At the r²SCAN+rVV10 level, monoclinic Ba2InGa2Sb4 in C2/m, #12 shows a reflectance trough wavelength of 690 nm and a R_min at the reflectivity dip of 44 %.

According to HSE06, monoclinic AgCuZrTe3 in C2/m, #12 has a calculated direct band gap of 0.81 eV, a calculated electronic band gap Eg with SOC included of 0.53 eV and a calculated min. direct gap (incl. SOC) of 0.68 eV.

At the r2SCAN level, V5WRu4 in P4/mmm shows an ωp of 4.69 eV, a root-mean-square Fermi velocity of 3.63 ×10⁵ m/s, a ρλ of 8.99 ×10⁻¹⁶ Ω m², a minimum plasma energy ħω_p of 4.01 eV, a largest principal plasma frequency of 4.99 eV and a resistivity × MFP along the best axis of 7.92 ×10⁻¹⁶ Ω m².

At the r2SCAN level, Ba2RuF8 in C2/m shows a dE_g/dP of -7.0 meV/GPa, a calculated volume deformation potential of the band gap aV of 0.34 eV, a calculated aV (lowest direct gap) of 0.32 eV, a d ln M/d ln V of 0.03 and a modulus of hydrostatic compression of 49.3 GPa.

At the r2SCAN level, tetragonal Nb3Ru4Zn in I4/mmm, #139 shows a bulk modulus K of 245 GPa.

According to r2SCAN, orthorhombic Rb2O2 in Immm, #71 has a Rb 4p electron count per atom (filled states) of 6.0, a Rb 4p-band center vs. VBM (occupied states) of -11.18 eV, an O 2p electron count per atom (filled states) of 4.7 and an O 2p-band center vs. VBM (occupied states) of -2.70 eV.

At the r²SCAN+rVV10 level, monoclinic K2AuTlO in P21/m, #11 shows an electron band mass of 0.43 m0.

At the r2SCAN level, Mg3SbN in Pm-3m shows a Mg–N nearest-neighbor distance of 2.17 Å and a Mg–Sb nearest-neighbor distance of 3.07 Å.